Compound & Symmetry & Theory & Result \\
\hline
Ac2CrO6 & C2/c & DFT-r2SCAN & O 2p electron count per atom (filled states) 4.7; band center ε_2p − E_VBM of occupied O states -2.31 eV \\
KLaSiSe₄ & P2₁, no. 4 & r²SCAN+rVV10 & K 3p electron count per atom (filled states) 6.0; band center ε_3p − E_VBM of occupied K states -13.26 eV; La 5d electron count per atom (filled states) 1.7; La 4f electron count per atom (filled states) 0.2; band center ε_4f − E_VBM of occupied La states -1.07 eV; Si 3p electron count per atom (filled states) 2.3 \\